r²SCAN+rVV10 predicts that Ca8Mn2Se3S7 in R-3m has a total magnetic moment per atom of 0.00 μB per atom.